crystal; system; theory; remark; result
otherwise H-covered Ge(001)-2×1; "band of the bend of GeH bonded to two Ge (the lower in wavenumber of 2 such; one mode per cell) at the reacting site after the step GeH3* → GeH* + H2(g) (at the two atoms of one dimer (Ge-GeH3 and Ge-H)), 2.6 nm² cell"; rev-vdW-DF2; "not checked against measurements; the product may have lower forms"; infrared intensity I⊥ (per cell, field perpendicular to the surface plane) 0.1 km/mol
bare CoSi2(111), ending in a Si-Co-Si trilayer; "surface Si atom (bonded to 3 Co and 2 Si, and to F of the adsorbate; 0.2 Å below the adsorbate-free surface's top heavy atom) beside reacted SF4 (split into FS (on Co and Si) and 3 × F (on Si)), coverage 0.91 per nm²"; r²SCAN on r²SCAN+rVV10 geometries; other products may be lower; "net Bader charge of the silicon atom in the ground state 1.14 e; QTAIM charge of Si in the presence of the core hole, including the hole's charge 0.38 e"